{"compound": "Co₃Ga₂Al₂", "space_group": "R-3m", "system": "(0001) face", "method": "DFT-r2SCAN", "surface energy [J/m²]": 1.53}
{"compound": "Mg₃AuAl₄(HPO₄)₄(PO₄)₄·8H₂O", "space_group": "P1", "system": "(1-11) face", "method": "DFT-r2SCAN", "remark": "perhaps lowered by a distortion", "surface energy [J/m²]": 0.60}
{"compound": "YHg", "space_group": "Pm-3m", "system": "(111) face", "method": "r2SCAN+rVV10", "surface energy [J/m²]": 1.32}
{"compound": "Mg2SeS", "space_group": "P-4m2", "system": "(112) surface", "method": "DFT-r2SCAN", "surface energy [J/m²]": 0.60}
{"compound": "Zn₁₆Ti₇SnO₃₂", "space_group": "C2/m", "system": "(22-1) face", "method": "DFT-r2SCAN", "surface energy [J/m²]": 1.04}
{"compound": "Li₂Sn₂S₃", "space_group": "C2/m", "system": "(10-1) face", "method": "r2SCAN+rVV10", "surface energy [J/m²]": 0.40}
{"compound": "BaZnIn", "space_group": "Pnma", "system": "(101) face", "method": "DFT-r2SCAN", "surface energy [J/m²]": 0.42}
{"compound": "RhAsSe", "space_group": "P213", "system": "(210) surface", "method": "DFT-r2SCAN", "surface energy [J/m²]": 1.42}
{"compound": "Co3Ni8", "space_group": "C2/m", "system": "(113) surface", "method": "DFT-r2SCAN", "surface energy [J/m²]": 2.20}
{"compound": "SrMg", "space_group": "Pm-3m", "system": "(321) face", "method": "r2SCAN+rVV10", "surface energy [J/m²]": 0.65}
{"compound": "Zr₃Zn₃N", "space_group": "Fd-3m", "system": "(111) face", "method": "DFT-PBEsol", "surface energy [J/m²]": 1.88}
{"compound": "BaAg₂SiS₄", "space_group": "I222", "system": "(100) face", "method": "r2SCAN+rVV10", "remark": "perhaps lowered by a distortion", "surface energy [J/m²]": 0.52}
{"compound": "CdI₂", "space_group": "I-42d", "system": "(112) face", "method": "r2SCAN+rVV10", "surface energy [J/m²]": 0.27}
{"compound": "Nd2NI3", "space_group": "C2/m", "system": "(20-1) surface", "method": "r2SCAN+rVV10", "surface energy [J/m²]": 0.12}
{"compound": "BaBi₂O₄", "space_group": "C2/c", "system": "(20-1) face", "method": "DFT-r2SCAN", "surface energy [J/m²]": 0.30}
{"compound": "Cd₃TeS₂", "space_group": "Fdd2", "system": "(010) face", "method": "DFT-r2SCAN", "surface energy [J/m²]": 0.32}